DFT results

* Zn5S4Se (space group R3m), (11-20) surface, 3.8 Å film: DFT-PBEsol mean NN distance 2.252 Å, film thickness (nucleus to nucleus) 2.595 Å, minimum nearest-neighbour distance 2.236 Å
* MnS, slab cut parallel to the (001) plane, approximately 12 Å thick, with Cd on the outermost Mn sites: DFT-PBEsol mean NN distance 2.458 Å, thickness excluding van der Waals radii 10.53 Å, distance from a substituent to the closest unsubstituted atom of the slab 2.482 Å
* (001) SiS2 surface (space group Pa-3, cubic), 8.5 Å slab: DFT-PBEsol (remark: doubtful: the cells may differ in a second way, such as a distortion that only some of them made, so their differences needn't come from the stated change) mean NN distance 2.134 Å, film thickness (nucleus to nucleus) 8.063 Å, minimum nearest-neighbour distance 2.084 Å
* SiGe2N4 (space group P21/m), (010) surface, 6.0 Å film: DFT-PBEsol mean NN distance 1.725 Å, film thickness (nucleus to nucleus) 5.090 Å, minimum nearest-neighbour distance 1.628 Å
* (110) WMoSi4 surface (space group Imma, orthorhombic), 3.9 Å slab: DFT-PBEsol mean NN distance 2.404 Å, film thickness (nucleus to nucleus) 3.723 Å, minimum nearest-neighbour distance 2.334 Å
* (001) SrTe2 surface (space group Pa-3, cubic), 4.0 Å slab: DFT-PBE mean NN distance 2.975 Å, film thickness (nucleus to nucleus) 1.531 Å, minimum nearest-neighbour distance 2.798 Å
* (110) RhPt surface (space group P4/mmm, tetragonal), 5.8 Å slab: DFT-PBEsol mean NN distance 2.669 Å, film thickness (nucleus to nucleus) 3.712 Å, minimum nearest-neighbour distance 2.667 Å
* (110) cubic GaP surface, 13.5 Å slab: DFT-PBEsol mean NN distance 2.339 Å, film thickness (nucleus to nucleus) 11.96 Å, minimum nearest-neighbour distance 2.318 Å
* α-TiNI (space group Pmmn), sheet, 2 layers: PBE+D3(BJ) mean NN distance 2.274 Å, thickness excluding van der Waals radii 14.68 Å, average spacing between adjacent layers 8.897 Å
* (010) GeSiO4 surface (space group Pc, monoclinic), 21.2 Å slab: DFT-PBEsol mean NN distance 1.653 Å, film thickness (nucleus to nucleus) 20.46 Å, minimum nearest-neighbour distance 1.619 Å
* NbW (space group Cmmm), (100) surface, 11.2 Å film: DFT-PBEsol mean NN distance 2.699 Å, film thickness (nucleus to nucleus) 9.547 Å, minimum nearest-neighbour distance 2.622 Å
* (11-20) NiPt surface (space group P-6m2, hexagonal), 5.4 Å slab: DFT-PBEsol mean NN distance 2.459 Å, film thickness (nucleus to nucleus) 3.979 Å, minimum nearest-neighbour distance 2.410 Å
* (0001) hcp Cu surface (space group P63/mmc, hexagonal), 10.3 Å slab: DFT (r2SCAN) mean NN distance 2.523 Å, film thickness (nucleus to nucleus) 8.230 Å, minimum nearest-neighbour distance 2.522 Å
* (100) GeSi2C2Sn surface (space group I-4m2, tetragonal), 6.9 Å slab: DFT (r2SCAN) mean NN distance 2.003 Å, film thickness (nucleus to nucleus) 5.621 Å, minimum nearest-neighbour distance 1.812 Å
* TiSi, slab cut parallel to the (010) plane, approximately 8 Å thick, with W on the outermost Ti sites: DFT-PBE mean NN distance 2.635 Å, thickness excluding van der Waals radii 6.371 Å, distance from a substituent to the closest unsubstituted atom of the slab 2.633 Å
* (100) GaAl4As5 surface (space group Imm2, orthorhombic), 8.0 Å slab: DFT-PBEsol mean NN distance 2.441 Å, film thickness (nucleus to nucleus) 6.550 Å, minimum nearest-neighbour distance 2.429 Å
* C49 TiSi2 (space group Cmcm), (001) surface, 7.1 Å film: DFT (LDA) mean NN distance 2.433 Å, film thickness (nucleus to nucleus) 5.483 Å, minimum nearest-neighbour distance 2.347 Å
* AuInAsCl (space group Pmn21), (100) surface, 6.1 Å film: DFT-PBE mean NN distance 2.464 Å, film thickness (nucleus to nucleus) 7.167 Å, minimum nearest-neighbour distance 2.360 Å
* (001) rock-salt CaSe surface, 8.9 Å slab: DFT-PBE mean NN distance 2.936 Å, film thickness (nucleus to nucleus) 6.044 Å, minimum nearest-neighbour distance 2.892 Å
* (100) ThCr2Si2-type LaPd2As2 surface, 6.4 Å slab: DFT (LDA) mean NN distance 2.582 Å, film thickness (nucleus to nucleus) 4.571 Å, minimum nearest-neighbour distance 2.422 Å
* (11-20) ZrTiVN3 surface (space group P3m1, trigonal), 9.1 Å slab: DFT-PBEsol mean NN distance 2.010 Å, film thickness (nucleus to nucleus) 7.696 Å, minimum nearest-neighbour distance 1.851 Å
* HfZr2CN2 (space group I4mm), (110) surface, 4.6 Å film: DFT-PBE mean NN distance 2.207 Å, film thickness (nucleus to nucleus) 2.451 Å, minimum nearest-neighbour distance 2.108 Å
* (010) Ga3P2Sb surface (space group Imm2, orthorhombic), 6.1 Å slab: DFT-PBE mean NN distance 2.429 Å, film thickness (nucleus to nucleus) 4.458 Å, minimum nearest-neighbour distance 2.382 Å
* (11-20) In2CS surface (space group R3m, rhombohedral), 9.6 Å slab: DFT-PBE mean NN distance 2.271 Å, film thickness (nucleus to nucleus) 8.091 Å, minimum nearest-neighbour distance 2.125 Å